DFT results

Within rev-vdW-DF2, AlSiS (R-3m, no. 166) is found to have a lattice parameter a of 3.714 Å, a c-axis lattice parameter of 32.55 Å, a crystallographic density Dx of 2.232 g/cm^3 and a mean nearest-neighbour (NN) spacing of 2.342 Å. BaMn2As2O (P4/mmm, no. 123) was studied in DFT (PBEsol), where its incompressibility equals 66 GPa. Within PET-OMat-S (machine-learned potential), CaZnGa3 (I-4m2, no. 119) is found to have a single-crystal elastic constant C44 of 27.42 GPa, a VRH Poisson's ratio of 0.277, a longitudinal sound speed in the polycrystalline material of 4.055 km s⁻¹, a polycrystalline transverse sound velocity of 2.251 km s⁻¹ and an elastic Debye temperature θD of 275.1 K. Within DFT (r2SCAN), YCuNiB2C (I-4m2, no. 119) is found to have a DOS near EF (about ±0.2 eV) of 0.454 states/eV per atom, an intraband plasma frequency ωp (isotropic average) of 4.737 eV, an ωp (basal plane) of 4.970 eV, a Drude ħω_p (c-axis component) of 4.234 eV, a direction-averaged ρλ of 11.00 10⁻¹⁶ Ω m² and an in-plane ρλ product of 9.639 10⁻¹⁶ Ω m². SnSTe (C2/m, no. 12) was studied in r2SCAN+rVV10 (remark: without LO-TO splitting), where its highest phonon wavenumber at q = 0 (without LO–TO splitting) equals 286 cm⁻¹. CaPt3Ga4 (P4/mmm, no. 123) was studied in N12, where its atomic volume equals 18.2 Å³ per atom. CoNiCu2 (I-4m2, no. 119) was studied in MACE-MPA-0 (machine-learned potential), where its lowest zone-centre optic mode frequency (negative when imaginary) equals 158.5 cm⁻¹. Within PET-MAD-S 1.6 (machine-learned potential), BeZn2S2Se (P3m1, no. 156) is found to have an incompressibility of 75 GPa.